First-principles data

[r2SCAN+rVV10 with HSE06 band edges] CaSnF₆(011̄2)/4H SiC(101̄0): valence band offset (film relative to the substrate) = -4.65 eV, conduction band offset (film relative to the substrate) = 0.180 eV